Simulation summary

CdSb4Te7 (P-3m1, #164); HSE; calculated minimum direct band gap: 0.32 eV; calculated band gap including spin-orbit coupling: 0.08 eV
Te4O9 (R-3, #148); HSE06+D3; calculated minimum direct band gap: 3.89 eV; calculated band gap including spin-orbit coupling: 3.71 eV; density ρ: 6.08 g/cc; decomposition energy (negative if stable): -7 meV per atom [experiment: density = 5.9 g/cm³ (single crystal)]
Ag3Hg2In3Te8 (P-4, #81); HSE; calculated minimum direct band gap: 0.69 eV; calculated band gap including spin-orbit coupling: 0.44 eV
La2ZnO4 (Cmce, #64); HSEsol; calculated minimum direct band gap: 3.16 eV; calculated band gap including spin-orbit coupling: 3.16 eV; density ρ: 7.10 g/cc; decomposition energy (negative if stable): 62 meV per atom
SrGeSe2 (Pmc21, #26); r2SCANh; calculated minimum direct band gap: 1.34 eV; calculated band gap including spin-orbit coupling: 1.24 eV; density ρ: 5.03 g/cc; decomposition energy (negative if stable): 60 meV per atom
double perovskite LiLa2RuO6; HSE; calculated minimum direct band gap: 2.55 eV; calculated band gap including spin-orbit coupling: 2.54 eV
In4Sb3P (I-42m); HSE; calculated minimum direct band gap: 0.51 eV; calculated band gap including spin-orbit coupling: 0.31 eV
CuCd2InS4 (I-42m, #121); HSE; calculated minimum direct band gap: 1.47 eV; calculated band gap including spin-orbit coupling: 1.46 eV
V2Mo2O11 (C2/c, #15); r2SCAN+U; calculated minimum direct band gap: 2.42 eV
SrCaI4 (P2/m, #10); HSE; calculated minimum direct band gap: 4.55 eV
Ba2ThS4 (Cc, #9), NM calculation; r²SCAN; calculated minimum direct band gap: 2.43 eV
KAlSb4 (Pnma, #62); HSE; calculated minimum direct band gap: 0.73 eV; calculated band gap including spin-orbit coupling: 0.65 eV
Ba3Y2WO9 (Immm, #71); HSE; calculated minimum direct band gap: 3.54 eV; calculated band gap including spin-orbit coupling: 3.48 eV
Sr7Pa4HfF44 (P1, #1); HSE; calculated minimum direct band gap: 3.93 eV
BiNb2O6F (Imma, #74); HSE; calculated minimum direct band gap: 3.59 eV; calculated band gap including spin-orbit coupling: 3.18 eV
CuIn5Se4S4 (F-43m); HSE; calculated minimum direct band gap: 0.35 eV; calculated band gap including spin-orbit coupling: 0.18 eV [experiment: CuIn5Se4S4 (phase not stated): band gap = 1.3 eV (film, spray pyrolysis)]
Li5SbO5 (C2/m, #12); HSE; calculated minimum direct band gap: 5.36 eV; calculated band gap including spin-orbit coupling: 5.00 eV
gadolinium oxynitrate (Aem2, #39); HSE; calculated minimum direct band gap: 4.86 eV
Mg2HgCdSe4 (I-42m, #121); HSE; calculated minimum direct band gap: 1.94 eV; density ρ: 5.07 g/cc; decomposition energy (negative if stable): 9 meV per atom
Ag2MgGaF7 (Imma); HSE; calculated minimum direct band gap: 3.86 eV; calculated band gap including spin-orbit coupling: 3.74 eV
tetragonal spinel manganese orthotitanate; HSE; calculated minimum direct band gap: 2.97 eV; density ρ: 4.55 g/cc; decomposition energy (negative if stable): -3 meV per atom [experiment: density = 4.49 g/cm³ (α, slowly cooled)]
Sm3GaS6 (Pnnm, #58); HSE (remark: 4f levels left out); calculated minimum direct band gap: 1.58 eV; calculated band gap including spin-orbit coupling: 1.53 eV
boron monosulfide (P63/mmc, #194); HSE; calculated minimum direct band gap: 3.98 eV
lead pyrophosphate (P-1, #2); HSE; calculated minimum direct band gap: 5.04 eV; density ρ: 6.08 g/cc; decomposition energy (negative if stable): -14 meV per atom [experiment: density = 6.52 g/cm³]